monoclinic Fe2VO4 (vanadium ferrite) in C2/m by r2SCAN+U => net magnetization 0.1 μ_B/atom [experiment: Fe2VO4 (spinel, Fd-3m): saturation moment per atom = 0.103 μB]
monoclinic Cs2C3O7 in P2_1 by DFT-r2SCAN => volume per atom 19 Å^3/atom
tetragonal Be2SiON2 in I-4m2 by AFQMC on cohesion (with the RPA's size correction) => AFQMC cohesive energy 5.96 eV atom⁻¹, fraction of the cohesive energy due to electron correlation 30 %
tetragonal Mg2Sn (magnesium stannide) in I4/mmm by DFT-PBE => calculated E_g 0.0 eV [experiment: Mg2Sn (C1, Fm-3m): band gap = 0.33 eV]